{"formula": "In impurity in the Σ5 (001) twist GB of fcc Rh", "case": "solute coverage of one atom per 0.72 nm²", "xc": "r2SCAN", "remark": "this method missed its lab check", "segregation energy from a substitutional site in bulk Rh (negative if bound) (most stable site) [eV]": -0.66}
{"formula": "interfacial Ru at coincident Rh(111)/w-AlN(0001̄) (N-terminated)", "case": "solute on the most compressed Rh site, one per 0.75 nm², 4:3 cell match, 30° rotation, AlN strain -0.1% and -0.1%", "xc": "r2SCAN", "remark": "not checked against measurements; an idealized interface, with no sites tried inside the AlN", "segregation energy from a substitutional site in bulk Rh (negative if bound) [eV]": 0.17}